Simulation summary

| compound | system | method | remark | migration barrier (along [001]) [eV] | activation energy of diffusion, formation plus migration (along [001], stoichiometric crystal at 300 °C) [eV] | migration barrier (across [001]) [eV] | activation energy of diffusion, formation plus migration (across [001], stoichiometric crystal at 300 °C) [eV] |
|---|---|---|---|---|---|---|---|
| extra Ca atom adsorbed on the terminating Ca layer of CrB-type CaSi(010) | ideal cut, lowest-energy termination | PBEsol | the same calculation in r2SCAN missed its lab check on pure metals' adatoms | 0.36 | 2.06 | 0.65 | 2.35 |